Calculated properties

elementary step AlH(CH₃)* → AlH* + CH₃* on RhAl(110) with mixed Al/Rh termination by rev-vdW-DF2 (remark: this method puts whole depositions too far uphill; a bond is so stretched that an adsorbate may be little more than its pieces) → energy of reaction with all species adsorbed separately 0.84 eV
decomposition of adsorbed CCHCHCHC to adsorbed CHCHCHC and adsorbed atomic carbon on the Ru(101̄1) surface by optB88-vdW//rev-vdW-DF2 (remark: the same calculation in rev-vdW-DF2 missed its lab check) → forward barrier Ea,fwd, referenced to the adsorbed reactant 1.33 eV
surface decomposition of CH₃* to CH₂* + H* on the Si termination of TaSi₂(101̄2) by harmonic transition-state theory on optB88-vdW//rev-vdW-DF2 (remark: the same calculation in rev-vdW-DF2 missed its lab check on barriers; the surface itself rearranges) → log10 of the backward rate constant in site⁻¹ s⁻¹ at 300 °C and unit coverages 7.6
surface decomposition of AlH(CH₃)F* to Al(CH₃)F* + H* on the Al termination of RuAl(100) by harmonic transition-state theory on r²SCAN+rVV10//rev-vdW-DF2 (remark: the same calculation in rev-vdW-DF2 missed its lab check on barriers) → log10(kf/s⁻¹) at 200 °C 0.8, log10(kf/s⁻¹) at 300 °C 3.1, log10(kf/s⁻¹) at 400 °C 4.7, log10 of the backward rate constant in site⁻¹ s⁻¹ at 300 °C and unit coverages 11.3, log10 of the reactive sticking coefficient at 300 °C 0.0
gas-phase dissociative ionization e⁻ + AsH(vinyl) → AsH⁺ + C2H3 + 2 e⁻ by PBE0-D3(BJ)//ωB97X-D3(BJ) (remark: not checked against measurements) → thermochemical threshold at 0 K 12.66 eV
reaction Ta(N(CH3)2)3(NH3)* → Ta(HN(CH3)2)(N(CH3)2)2(NH2)* on N-terminated ε-TaN(10-11) by harmonic transition-state theory on rev-vdW-DF2 (remark: this method missed its lab check on barriers) → log10(kf/s⁻¹) at 200 °C 5.8, log10(kf/s⁻¹) at 300 °C 7.1, log10(kf/s⁻¹) at 400 °C 8.0, lg(k_rev/s⁻¹) at 300 °C 5.5
Cl-Si(100) surface (2×1, 1 Cl on each dimer atom), etch step (*Si)2(*SiCl)SiCl + HCl(g) → (*Si)(*SiCl)SiCl2 + *SiH (HCl breaking the Si-Si back bond; biaxially strained by -2%), simulation cell of 1.14 nm² by r²SCAN+rVV10 (remark: its k-points omit Γ, so the gap may be too wide) → position of the slab's highest filled level prior to reaction, with the vacuum level set to zero -6.03 eV, E_LUMO − E_vac of the slab before reaction -4.59 eV
Ag in place of one Si atom 0.6 Å below the Co/Si-terminated CoSi(100) surface, Ag relaxes off the site by rev-vdW-DF2 (remark: this method missed its lab check on pure metals) → energy change on moving the impurity to this site from an equivalent site 4.4 Å below the surface -0.96 eV
amorphous In-Zn mixed oxide with a molar In-to-Zn ratio of 2:1, O atom (bonded to 4 In; 3.27 Å from the defect) at interstitial H (charge +1; as a hydroxyl; nearest metals Zn at 2.7 Å, In at 2.7 Å, In at 2.9 Å, Zn at 3.0 Å and In at 3.2 Å) by HSE06 on r²SCAN geometries (remark: such values missed their lab check; a learned potential made the glass) → ¹⁷O quadrupolar coupling constant C_Q 0.95 MHz
one Ti atom on free-standing pristine monolayer 1H-WSe2 by r²SCAN+rVV10 (remark: this method missed its lab check; the highest hop lies on one face, not in the crossing) → ETS (through-sheet penetration, free atom = 0) -0.80 eV, energy of the penetration transition state referenced to bulk Ti 4.08 eV
pristine Mo(110), reaction Ru(tmm)(CO)3 → Ru(tmm)(CO)2* + CO* (Ru(tmm)(CO)3 = tricarbonyl(trimethylenemethane)ruthenium) at a full inhibitor layer of aniline (bound by aniline → C6H6N* + ½ H2; 2.6 per nm²), A = 1.54 nm² per cell by optB88-vdW//r²SCAN+rVV10 (remark: not checked against measurements; the inhibitors move aside, over an unknown barrier) → reaction energy with the products still adsorbed, referenced to the separated reactants -0.03 eV
a Si vacancy near the interface of pseudomorphic Si0.5Ge0.5 on Si(001), 3.4 Å into the Si from interface 1, at a site bonded to 4 Si by HISS (remark: one site in one model; shallow levels aren't counted; the defect moves or rebonds away from this site) → equilibrium trap charge state with the Fermi level at Ev of Si₀.₅Ge₀.₅ 0.00 e, q(EF = E_CBM), Si₀.₅Ge₀.₅ -2 e
AlN, carbon interstitial, charge +1, spin 1/2, about Cs symmetry, nucleus: Al with 4 N at 1.86 to 1.90 Å, 4.46 Å from the atom with the most spin, mean of 2 alike by r²SCAN on HSE06 geometries (remark: the isotropic part lacks core polarization) → ²⁷Al isotropic hyperfine coupling constant 7.27 MHz, ²⁷Al anisotropic hyperfine constant b (A∥ = a + 2b) 0.58 MHz
Cu adatom on (201̄)-oriented C2/m CuAl with a mixed Al/Cu top layer, ideal cut, cell with β = 125° by RPBE (remark: the same calculation in r2SCAN missed its lab check on pure metals' adatoms; a lower path may exist; a lower form of the defect may exist; another, rearranged cut of this plane is lower; this ideal face wouldn't be stable in equilibrium) → hopping barrier across [01̄0] 1.27 eV
gas-phase ligand exchange Rh(C2H4)2(acac) + BH3 → RhH(C2H4)2 + BH2OC(CH3)(CHC(CH3)(O)), acac: acetylacetonate by ωB97X-D3(BJ) → length of the newly formed Rh–H bond in the first product 1.50 Å, Mayer bond order (MBO) of the newly formed Rh–H bond in the first product 0.97, Hirshfeld charge of Rh in the first product 0.31 e, interatomic distance R(B-O) of the newly created bond in the second product 1.53 Å, MBO of the newly formed B–O bond in product 2 1.58, q_Hirshfeld(B) in product 2 0.06 e
amorphous In-Zn mixed oxide with a molar In-to-Zn ratio of 1:2, In atom (bonded to 6 O; 3.23 Å from the defect) at interstitial H (charge -1; as H on metal; nearest metals Zn at 1.7 Å, Zn at 1.7 Å, Zn at 1.8 Å, Zn at 2.8 Å and In at 3.2 Å) by HSE06 on r²SCAN geometries (remark: such values missed their lab check, which had only other elements; a learned potential made the glass; it may ionize in a larger cell; usually not the lowest form at this charge) → QCC C_Q for In-115 -94 MHz